r2SCAN+rVV10 run on MgAl2O4(110) deposited on CdZnTe2(100) [zincblende (110)] finished: work of separation = 0.500 J/m², shortest distance across = 1.93 Å, interface dipole = -0.0631 eV
r2SCAN with hybrid band edges run on Al0.9Nd0.1O0.91N0.39 on top of GaN (remark: a learned potential made the glass; 4f levels left out) finished: hole barrier = 0.211 eV
r2SCAN+rVV10 run on Im-3m Li(110) on Fm-3m MgO(100) (remark: this method failed a lab check: work of separation) finished: work of separation = 0.888 J/m²
r2SCAN+rVV10 run on RuP2(010) deposited on AgAlSe2(103) finished: work of separation = 1.17 J/m², shortest distance across = 2.32 Å, interface dipole = -0.137 eV